Simulation summary

crystal, case, functional, remark, ¹⁷O QCC (C_Q) [MHz], EFG tensor asymmetry
reduced-density amorphous InGaZnO₄ (ρ = 4.75 g cm⁻³), "O atom (neighbours Ga at 1.91 Å (which has 4 O), Zn at 2.04 Å (4 O), In at 2.19 Å (5 O), In at 2.40 Å (4 O); 2.81 Å from the defect) at interstitial H (charge -1; as H on metal; nearest metals In at 1.8 Å, Ga at 2.7 Å, Zn at 2.8 Å, Ga at 3.1 Å and In at 3.3 Å)", HSE06 on r2SCAN geometries, such values missed their lab check; a learned potential made the glass; usually not the lowest form at this charge, -2.95, 0.70